Computed values

| compound | symmetry | system | theory | remark | result |
|---|---|---|---|---|---|
| gaseous HfCp(NMe2)2 | - | name: (cyclopentadienyl)bis(dimethylamido)hafnium | ωB97M-V//ωB97X-D3(BJ) | not checked against measurements; more diffuse functions might bind the anion more; the ion is at best metastable | electron affinity (adiabatic) -0.02 eV; VDE (anion) 0.03 eV |
| CaNi2Si | P6_3/mmc | r2SCAN-optimized geometry | PBEsol + Boltzmann transport with a constant mean free path | not checked against measurements | orbital MR (B ⊥ I, Bλ = 100 T nm, three-axis average) 2.2 %; orbital MR (B ⊥ I, Bλ = 1000 T nm, three-axis average) 28 %; longitudinal orbital MR (three-axis average, field × mean free path = 100 T nm) 1.4 %; longitudinal orbital MR (three-axis average, field × mean free path = 1000 T nm) 13 % |
| amorphous InGaZnO4 with 6.9 OH groups/nm² | - | surface In atom (bonded to 5 O, and to Cl of the adsorbate; 1.2 Å below the adsorbate-free surface's top heavy atom) beside intact adsorbed TaCl5, θ = 0.86 nm⁻² | r2SCAN on r2SCAN+rVV10 geometries | one small patch, and a learned potential made the glass; the surface is metastable, as it has a lower form; at best metastable, as a reacted form is lower; a bond of the surface opens | ground-state Bader charge of In 1.94 e; Q_Bader of In (final state, incl. core-hole charge) 2.37 e |
| Co in place of Cu at the Σ = 5 (310) symmetric tilt grain boundary (tilt axis [001]) in θ-CuAl2 | - | solute replacing Cu at 2.0 Å from the GB plane, coverage of 1 atom per 0.91 nm² | DFT-r2SCAN | not checked against measurements | E_seg relative to a substitutional site in bulk CuAl2 (negative if bound) -0.09 eV |
| Ta(NtBu)(NEt2)3 adsorbed on bare InP(110) | - | molecular adsorption, coverage 0.51 nm⁻² | r2SCAN+rVV10 | - | surface deformation energy 0.32 eV; E_def(adsorbate) 0.70 eV; interaction energy of the strained adsorbate and surface in the distortion/interaction analysis -2.58 eV; nonlocal dispersion contribution to the adsorption energy -0.99 eV |
| otherwise H-covered Si(110) | - | reaction Si4H10(g) → Si2H5* + Si2H5* (dissociative adsorption) at two bonded surface atoms (bare Si and bare Si), 1.25 nm² cell | HSE06-D3(BJ)//r2SCAN+rVV10 with a ωB97M-V cluster correction | not checked against measurements | precursor-state adsorption energy before reaction (negative = bound) -0.87 eV; product energy referenced to the separated reactants -2.79 eV |
| oxidative attack of H2O2 in water on the Si–Si bond of SiH(OH)-Si at a (100)-type edge of the hydrogen-terminated Si10 cage model of silicon | - | stepwise oxidative pathway, 1 M etchant, 3 added explicit waters | ωB97M-V/SMD//B3LYP-D4 | this method missed its lab check; in ωB97M-V/SMD it lies below a neighboring minimum, so is no barrier from that side | ΔG_TS1 referenced to the separate reactants (Si–O bond making and H transfer, T = 25 °C) 69.2 kJ mol⁻¹ |
| interstitial O at the Σ75 (3 -4 0)/(2 -11 10) 52.2° asymmetric grain boundary in CsCl-type NiAl | - | site ranked 100 of 141 by stability with a machine-learned interatomic potential (1 = most stable), 0.81 solute atoms/nm² | DFT-PBEsol | not checked against measurements; may depend on the cell's size | segregation energy relative to the most stable site in bulk NiAl (negative if bound) -0.21 eV |